{"formula": "Ga6InP7", "sg": "I-4m2, #119", "case": "+1% biaxial strain in the (110) plane", "xc": "HSE06", "(110) out-of-plane strain [%]": -0.885}
{"formula": "MgPd4Ag4", "sg": "I4/mmm", "case": "-3% biaxial strain in the (110) plane", "xc": "r2SCAN", "(110) out-of-plane strain [%]": 3.951}